DFT results

- monoclinic O2Zr in P2_1/c, nitrogen on the oxygen site, charge 0, spin 1/2, on the O site with 3 Zr at a mean 2.09 Å, about C1 symmetry, nucleus: Zr with 6 O at 2.07 to 2.28 Å and 1 N at 2.12 Å, 2.12 Å from the atom with the most spin: PBEsol on HSE06 geometries (remark: this charge is never the stable one; the isotropic part lacks core polarization) ⁹¹Zr anisotropic hyperfine coupling constant b (A∥ = a + 2b) -1.67 MHz